Simulation summary

| compound | symmetry | case | functional | result |
|---|---|---|---|---|
| Nb-Al-Sn compound Nb12Al3Sn | Pmmm, no. 47 | - | DFT (PBEsol) | N(E) within ~0.4 eV of E_F 1.185 states/eV per atom |
| InBP2 | R3m, no. 160 | substitutional S on the P site (next to 3 B), 25% S doping | r2SCAN+SOC | N(E) within ~0.4 eV of E_F 0.214 states/eV per atom |
| Fe-Co compound Fe15Co | Pm-3m, no. 221 | neutral interstitial He atom, 32-atom host supercell | r2SCAN+rVV10 | N(E) within ~0.4 eV of E_F 0.630 states/eV per atom; spin polarization near the Fermi level -55.39 %; net spin magnetic moment per cell 82.58 μB; max. atomic spin moment m_s 2.822 μB |
| TaW2Mo8 | C2/m | - | OFR2 | N(E) within ~0.4 eV of E_F 0.543 states/eV per atom |
| Ca4PdAu2Ag | R-3m | neutral Pd vacancy, 32-atom cell | DFT (PBEsol) | N(E) within ~0.4 eV of E_F 0.579 states/eV per atom |
| TiVCSi | Pmm2, no. 25 | neutral vanadium antisite on the Ti site (12-fold site), 32-atom host supercell | optB88-vdW | N(E) within ~0.4 eV of E_F 0.646 states/eV per atom |
| zirconium niobium carbide ZrNb5C5 | P-1, no. 2 | - | r2SCAN+SOC | N(E) within ~0.4 eV of E_F 0.357 states/eV per atom |
| Mg10Zn2Sc | P-1 | far pair | DFT (LDA) | N(E) within ~0.4 eV of E_F 0.417 states/eV per atom; E_int of the pair (< 0 for attraction) -0.081 eV |
| gamma′-Pt3Al | - | substitutional Ge on the Al site, 1/8 substitution | DFT (PBEsol) | N(E) within ~0.4 eV of E_F 0.554 states/eV per atom |
| In2TeSe | R-3m, no. 166 | neutral Te monovacancy, 28-atom host supercell | r2SCAN+D3(BJ) | N(E) within ~0.4 eV of E_F 0.327 states/eV per atom |
| Ta-Ir-Al compound Ta2IrAl3 | P6_3/mmc, no. 194 | - | hybrid DFT (HSE06) | N(E) within ~0.4 eV of E_F 0.406 states/eV per atom |
| Mg-Y-Ag compound Mg6YAg4 | P-6m2, no. 187 | - | HISS | N(E) within ~0.4 eV of E_F 0.355 states/eV per atom |
| Ca-Y-In compound CaY3In8 | R3m, no. 160 | - | BLYP | N(E) within ~0.4 eV of E_F 0.578 states/eV per atom |
| Ti-V-Al compound TiVAl2 | P4/mmm, no. 123 | neutral Al monovacancy, 36-atom host supercell | r2SCAN+D3(BJ) | N(E) within ~0.4 eV of E_F 0.737 states/eV per atom |
| Y-Ag-Al compound Y3Ag3Al8 | C2/m, no. 12 | - | DFT (r2SCAN) | N(E) within ~0.4 eV of E_F 0.329 states/eV per atom |
| Sc2Al | P63/mmc | In substituting for Al, 25% In | DFT (PBEsol) | N(E) within ~0.4 eV of E_F 1.137 states/eV per atom |